Calculated properties

At the MACE-MPA-0 (machine-learned potential) level, LaY3Sn4 in Cm shows a bulk modulus of 58 GPa.

At the HSE06 hybrid DFT level, a neutral vacant carbon site in a sheet of CBiO3 (40-atom simulation cell) shows a calculated gap between filled and empty levels of 0.155 eV, a net spin moment of the cell of 4 μB and a largest spin moment on one atom of 0.805 μB.

At the optB88-vdW level, the (11-20) face of KN3 (potassium azide) in R-3m (t_film = 4.1 Å) shows an electron affinity of 0.6 eV.

According to r2SCAN meta-GGA, Al substituting for Zn in Sc4AgZn2In in R-3m (1 in 8) has a substitution energy of -0.1 eV.

According to PBEsol+DMFT, V2MoSe6 in C2/m has a calculated band gap of 0.0 eV.

At the TM level, Ca2MgPd3As4 in P-4m2 shows a density of states within about 0.4 eV of the Fermi level of 0.364 states/eV per atom.

At the r2SCAN meta-GGA level, a neutral Sc-on-Pd antisite in Sc4PdAu2Ga in R-3m (32-atom cell, from the pure elements) shows a formation energy of 2.4 eV.

At the LAK level, a neutral vacant nitrogen site (next to 4 Nb and 2 Ta) in TaNb3N4 in Amm2 (24-atom simulation cell) shows a calculated gap between filled and empty levels of 0.000 eV.

According to HSE06 hybrid DFT, As substituting for Nb in δ′-NbN in P63/mmc (1 in 24) has a density of states within about 0.4 eV of the Fermi level of 0.136 states/eV per atom.

According to r2SCAN meta-GGA, a neutral Ag vacancy in MgY3Ag4 in P4/mmm (32-atom cell) has a density of states within about 0.4 eV of the Fermi level of 0.700 states/eV per atom.

At the DFT (PBEsol) level, Y2Se2Te in Immm shows a volume of 31 Å³/atom.

According to r2SCAN meta-GGA, the (11-20) face of NiAuSnSb in P3m1 (t_film = 4.1 Å) has a surface energy of 0.7 J/m2.